DFT results

formula	space group	method	remark	energy of mixing from HfGaAl2 and HfGaTl2 in the I4/mmm structure [meV/atom]
Hf₃Ga₃Al₄Tl₂	F222	DFT (LDA)	doubtful: it includes the strain energy of another functional's geometry	10.85